Calculated properties

Q: What does rev-vdW-DF2 give for Ru(acac)(CO)₂ on Ru(101̄5) (acac: acetylacetonate) (remark: some starts fell apart, so it may be short-lived)?
A: The r_max(Ru–C), adsorbate-internal bonds is 2.00 Å.